## Nb3VO8 (space group Pmmm)
r²SCAN results
calculated band gap: 0.00 eV

## As2Ni2Yb (space group I4/mmm), +2% biaxial strain in (100), no Poisson relaxation
HSE results
calculated band gap: 0.00 eV